- Au6SnSb (Fm-3m, no. 225): DFT (LDA) density of states within about 0.2 eV of the Fermi level 0.350 states/eV per atom
- Y2In2S (R-3m, no. 166), under biaxial strain of +2% in the (0001) plane, other dimensions fixed: DFT-PBEsol (remark: without LO-TO splitting) highest zone-center phonon frequency 313 cm-1
- Mg2SnO4 (Pbam, no. 55): DD-r2SCANH calculated smallest direct gap 6.383 eV
- VCr7 (Pm-3): HISS volume 11 Å³/atom